With r2SCAN, we obtain for Zr_Hf–H_i in monoclinic HfO2 an E_bind ((Zr_Hf-H_i)^+ formed from Zr_Hf^0 + H_i^+, > 0 is attractive) of 0.01 eV and an E_bind ((Zr_Hf-H_i)^- formed from Zr_Hf^0 + H_i^-, > 0 is attractive) of 0.08 eV.
With HSE06, we obtain for La_Zr–Si_Zr in monoclinic ZrO2 (remark: the host may rearrange around La_Zr–Si_Zr(+1)) an E_bind ((La_Zr-Si_Zr)^+ formed from La_Zr^0 + Si_Zr^+, > 0 is attractive) of 0.86 eV.
With r2SCAN, we obtain for Al on Si's site next to interstitial F in alpha-quartz SiO2 [P3221] (remark: Al_Si–F_i can rearrange into a lower defect; F_i can rearrange into a lower defect) an E_bind ((Al_Si-F_i)^- formed from Al_Si^- + F_i^0, > 0 is attractive) of 0.43 eV and an E_bind ((Al_Si-F_i)^2- formed from Al_Si^- + F_i^-, > 0 is attractive) of -1.03 eV.
With HSE06, we obtain for Cl_O–Hf_Ga in β-Ga2O3 [C2/m] an E_bind ((Cl_O-Hf_Ga)^2+ formed from Cl_O^+ + Hf_Ga^+, > 0 is attractive) of -0.89 eV.
With HSE06, we obtain for La_Zr–Ti_Hf in HfZrO4 [Pc] (ordered alloy) (remark: the host may rearrange around La_Zr–Ti_Hf(+1); the host may rearrange around La_Zr(+2); the host may rearrange around Ti_Hf(+2)) an E_bind (Fermi level at the host's own trapped hole's level, > 0 is attractive) of 0.06 eV.
Calculations on C_Al–Si_Al in sapphire (Al2O3) with HSE06 (remark: C_Al–Si_Al(-3) has rearranged away from the named sites; the host may rearrange around C_Al–Si_Al(-3); the host may rearrange around C_Al(-3)) yield an E_bind ((C_Al-Si_Al)^3- formed from C_Al^3- + Si_Al^0, > 0 is attractive) of 3.58 eV.